First-principles data

hexagonal Hf2ZrCu6 intermetallic in #191, neutral vacant hafnium site, Hf-rich by DFT (r2SCAN) → unrelaxed formation energy E_f 3.16 eV, ΔM_net 0.0 μ_B
monoclinic strontium silver arsenide (SrAg3As2) in #12, neutral vacant silver site, site 4i at 0.31 0 0.56, Ag-rich by DFT (r2SCAN) → unrelaxed formation energy E_f 0.39 eV, ΔM_net 0.0 μ_B
rhombohedral ordered ZnTe0.25Se0.75 in #160, neutral vacant zinc site, site 3a at 0 0 0, Zn-rich by r2SCAN+rVV10 → unrelaxed formation energy E_f 2.30 eV, ΔM_net 0.0 μ_B
sodalite-type Ca4Al6O13, neutral vacant calcium site, Ca-rich by DFT (r2SCAN) → unrelaxed formation energy E_f 11.13 eV, ΔM_net 2 μ_B
β-GaS in #194, neutral vacant sulfur site, S-rich by r2SCAN+rVV10 → unrelaxed formation energy E_f 3.53 eV, ΔM_net 0.0 μ_B
Sr3(BO3)P in P63/mmc, neutral Sr vacancy, site 4f at 1/3 2/3 0.6, Sr-rich by DFT (r2SCAN) → unrelaxed formation energy E_f 6.56 eV
cubic Bi12 Ge1 O20 in #197, neutral vacant bismuth site, Bi-rich by DFT (r2SCAN) → unrelaxed formation energy E_f 8.37 eV, ΔM_net 1 μ_B
trigonal titanium oxide (Ti6O) in #163, neutral vacant oxygen site, O-rich by DFT (r2SCAN) → unrelaxed formation energy E_f 6.49 eV, ΔM_net 0.0 μ_B